Computed values

Dy₂GeI₂ (space group P-3m1, trigonal) by r2SCAN+rVV10 → G 17 GPa, elastic modulus 43 GPa